Simulation summary

[r2SCAN + spin-orbit coupling] α-SrGeO3, holes: thermoelectric power (TEP) at 900 K with doping of 1e+18 per cubic centimetre = 817 uV/K, thermoelectric power (TEP) at 900 K with doping of 1e+19 per cubic centimetre = 618 uV/K, thermoelectric power (TEP) at 900 K with doping of 1e+20 per cubic centimetre = 420 uV/K, thermoelectric power (TEP) at 900 K with doping of 1e+21 per cubic centimetre = 223 uV/K